Simulation summary

| formula | symmetry | system | functional | remark | result |
|---|---|---|---|---|---|
| 4H-silicon carbide | - | F-Ti pair (F_i–Ti_Si), 4H polytype, charge +1, nearly C3v symmetry, atom: the defect's F, with 1 C and 1 Ti as neighbours | r2SCAN | - | largest wavenumber from the one-atom partial Hessian (rest of the lattice frozen) 822 1/cm; second-highest vibrational wavenumber from the single-atom partial Hessian (all other atoms frozen) 154 1/cm; Einstein wavenumber along the softest principal axis (all other atoms fixed) 142 1/cm |
| C | Fd-3m | Mg on C's site next to N on C's site, charge 0, Cs but nearly C3v symmetry, atom: the defect's N, with 3 C and 1 Mg as neighbours | HSE06 at r²SCAN's lattice | - | largest wavenumber from the one-atom partial Hessian (rest of the lattice frozen) 967 1/cm |
| germanium (Ge) | - | F-F pair (F_i–F_i), at the measured lattice, charge 0, C2h symmetry, atom: one of the defect's two F, with 2 Ge and 1 F as neighbours | r2SCAN | the cell may be too small | largest wavenumber from the one-atom partial Hessian (rest of the lattice frozen) 337 1/cm; second-highest vibrational wavenumber from the single-atom partial Hessian (all other atoms frozen) 331 1/cm; Einstein wavenumber along the softest principal axis (all other atoms fixed) 121 1/cm |
| HfZrO4 | Pc | N on O's site next to Ta on Hf's site, polar orthorhombic phase, Hf and Zr in alternate (001) planes, charge -2, at a 4-fold site of O, C1 symmetry, atom: the defect's N, with 1 Ta, 2 Zr, 1 Hf and 4 O as neighbours | RPBE at r²SCAN's lattice | - | largest wavenumber from the one-atom partial Hessian (rest of the lattice frozen) 678 1/cm |